When an excess Ga atom in non-crystalline Ta4N (largest-void insertion with ionic relaxation, mean of the per-site values) is calculated with PBEsol on r²SCAN geometries (remark: the same calculation in r2SCAN missed its lab check; a learned potential made the glass; single hops understate the barrier to diffusion), the migration barrier of the lowest-energy single hop, relative to its starting site is 2.12 eV and the solution energy at the saddle point of the lowest-barrier hop, relative to bulk Ga is 1.43 eV.
When the aqueous cleavage of the Ge-Si bond of Ge(SiH3)(OH)2-SiH3 (a cluster model of SiGe) by OH⁻ (1 further explicit water, etchant at 1 mol/L, associative path) is calculated with DLPNO-CCSD(T)/CBS//B3LYP-D4 plus ωB97M-V/SMD solvation (remark: this method missed its lab check; the change with temperature is unreliable; with so few waters the barrier may be far off; ωB97M-V's barriers for Ge and SiGe are far above those from measured etch rates), the log10 of the reaction rate per bond in 1/s from the Eyring equation at 80 °C with 1 M etchant is 2.3.
When a W atom (in C10H24N3W; bonded to 3 N, and to 3 N and Al of the surface) of reacted W(NtBu)2(NMe2)2 (split into C10H24N3W (on Al and N) and C2H6N (on Al)) on AlN(10-10) (clean surface) (0.59 nm⁻² coverage) is calculated with r²SCAN+rVV10 (remark: other products may be lower), the shortest W–N bond length is 1.73 Å, the max. W-N bond distance is 2.19 Å, the min. W-N bond length (to surface) is 2.13 Å, the length of the longest bond from tungsten to surface nitrogen is 2.69 Å, the distance from adsorbate W to the bonded surface Al atom is 2.61 Å and the height along the surface normal, measured from the adsorbate-free slab's topmost heavy atom is 1.5 Å.
When LiNbO3 (R3c) (LiNbO3-type structure, in compression along [0001], other stresses relaxed) is calculated with r²SCAN (remark: past the first instability in r2SCAN), the transverse strain along [2-1-10] at 16% compressive strain is 4.5 %.
When a tantalum substitutional on silicon in Si2 Zr1 (Cmcm) (most stable of the symmetry-inequivalent sites, chemical-potential limits from the pure elements or the onset of spontaneous vacancies, other compounds neglected) is calculated with r²SCAN (remark: not checked against measurements), the solution energy of Ta under Zr-rich conditions, relative to bulk Ta is 0.81 eV and the solution energy of Ta under Si-rich conditions, relative to bulk Ta is 1.60 eV.
When an O atom (of a hydroxyl; neighbours Ga at 1.89 Å (which has 4 O), In at 2.23 Å (6 O); H at 0.975 Å; 0.98 Å from the defect) at interstitial H (charge +1; as a hydroxyl; nearest metals Ga at 2.5 Å, In at 2.7 Å, In at 3.0 Å, Zn at 3.0 Å and Ga at 3.1 Å) in amorphous 1:2:1 indium-gallium-zinc oxide (broadening = 1 eV, energy calibrated to expt. ZnO peak) is calculated with r²SCAN with half a core hole (remark: such values missed their lab check; a learned potential made the glass), the oxygen K-edge photoabsorption onset (defined by σ reaching 0.25 Mb) is 534.23 eV, the center of gravity of the O K-edge absorption from 528 to 548 eV is 540.19 eV, the oxygen K-edge absorption peak energy (1st of 2 peaks) is 539.6 eV and the O K-edge NEXAFS peak energy (2nd peak out of 2) is 544.6 eV.
When Zn on B's site in cubic BAs (F-43m) (in its lowest form at each charge) is calculated with r²SCAN (remark: not checked against measurements), the relaxation volume in charge state 0 is 14.3 Å^3, the formation energy sensitivity to equibiaxial tensile strain in the (001) plane for the defect with charge 0, ∂E_form/∂ε is -194 meV/%, the strain derivative of the defect formation energy for uniaxial stress along [110] (tensile strain positive), charge state 0, minimum over defect orientations is -121 meV/% and the rate of change of the formation energy with uniaxial-stress tensile strain along [110], q = 0, highest value over orientations is -69 meV/%.
When the reaction SiF2I2* → SiFI2* + F* on Si/Ti-terminated C54-TiSi2(131) (axes a < b < c) is calculated with harmonic transition-state theory on r²SCAN+rVV10//rev-vdW-DF2 (remark: the same calculation in rev-vdW-DF2 missed its lab check on barriers; it probably has a faster way to split; only an estimate, as no saddle converged; a reactant or product has no intact minimum), the log10 of the reverse rate constant in s⁻¹ at 300 °C, per site at unit coverages is -6.2.
When the reaction Mo((CH3)3CN)2(N(CH3)2)2* → Mo(CH3C(CH2)(CH3)N)((CH3)3CN)(N(CH3)2)2* + H* on Mo(110) precovered with 5.7 CH3 per nm² (slab cell with a surface area of 1.75 nm²) is calculated with harmonic transition-state theory on optB88-vdW//rev-vdW-DF2 (remark: the same calculation in rev-vdW-DF2 missed its lab check on clean surfaces' barriers; getting through the layer probably has a higher barrier; may be too fast, as any rise to the separated fragments isn't counted), the base-10 logarithm of the forward reaction rate constant in s⁻¹ at 200 °C is -4.0, the base-10 logarithm of the forward reaction rate constant in s⁻¹ at 300 °C is -2.4, the base-10 logarithm of the forward reaction rate constant in s⁻¹ at 400 °C is -1.2 and the log10 of the reactive uptake coefficient at 300 °C, excluding site blocking by the layer is -11.9.
When the reaction Ni(tmeda)Cl2* → Ni(CH3N(CH2)CH2CH2N(CH3)CH3)Cl2* + H* on Al/Ni-terminated NiAl(110) precovered with 11.0 H per nm² (1.64 nm² cell, tmeda: tetramethylethylenediamine) is calculated with r²SCAN+rVV10//rev-vdW-DF2 (remark: the same calculation in rev-vdW-DF2 missed its lab check on clean surfaces' barriers; any barrier to entering the layer is left out; may be bound too weakly, as this method favours another spin), the E_TS relative to the gas-phase reactant is 0.12 eV.
When the tantalum-zirconium pair (Ta_Hf–Zr_Hf) in monoclinic HfO2 (charge 0, spin 1/2, about C1 symmetry, nucleus: Zr with 7 O at 2.04 to 2.28 Å, part of the defect, 3.4 Å from the atom with the most spin) is calculated with r²SCAN on HSE06 geometries (remark: hardly checked against measurements for such a metal; the isotropic part lacks core polarization; in a test radical the isotropic part was over 25% off the all-electron value), the axial hyperfine parameter b of ⁹¹Zr (defined by A∥ = a + 2b) is 0.85 MHz.
When the reaction Ru(C6H6)(chd)* → Ru(cyclo[CCHCHCHCHCH])(chd)* + H* on Al-terminated RuAl(100) precovered with 1.2 chd per nm² (1.61 nm² cell, chd: 1,3-cyclohexadiene) is calculated with RPBE//rev-vdW-DF2 (remark: the barrier may be too low, as DFT didn't follow the whole path; any barrier to entering the layer is left out), the E_TS relative to the gas-phase reactant is 1.66 eV.
We ran r²SCAN-D4/SMD//B3LYP-D4 on the aqueous cleavage of the Si-N bond of Si(OSi(OH)3)(OH)2-NHSiH3 (a cluster model of nitride with silica on it) by OH⁻ with N(CH3)4⁺ (3 additional explicit water molecules, 1 M preassociated etchant, associative pathway) (remark: this method missed its lab check; ωB97M-V's Si-N barriers are far below those from measured etch rates) and found that its free energy of activation ΔG_act (25 °C, max. rise from reactants or any prior minimum) is 48.7 kJ/mol and its lg(k/s⁻¹) per bond from Eyring theory at 25 °C and c(preassociated etchant) = 1 mol/L is 4.3.
We ran HSE on a strontium substitutional on lanthanum in rhombohedral LaAlO3 (R-3c) (remark: this charge state isn't settled) and found that its nearest-neighbour distance d_NN of Sr (neighbour: O), charge +1 is 2.60 Å, its off-centre displacement of the Sr atom at charge +1 is 0.06 Å, its nearest-neighbour distance d_NN of Sr (neighbour: O), charge -1 is 2.56 Å and its off-centre displacement of the Sr atom at charge -1 is 0.01 Å.
We ran GGA-PBEsol on a cluster of 3 Pt atoms on a MoTe2 monolayer (lowest-energy structure found, unreacted with the surface) (remark: the same calculation in r2SCAN+rVV10 missed its lab check) and found that its E_b/n relative to isolated adatoms (positive = attractive) is 0.31 eV, its ΔE for detaching one adatom to infinite separation on the surface is 0.92 eV and its energy per atom relative to the bulk metal is 2.11 eV.
When the gas-phase adduct of NbCl5 with CH3SH preceding protonolysis to Nb(CH3S)Cl4 and HCl (multiplicity: singlet) is calculated with ωB97M-V//ωB97X-D3(BJ) (remark: not checked against measurements), the ΔH(298 K) relative to separated reactants is -67.1 kJ/mol.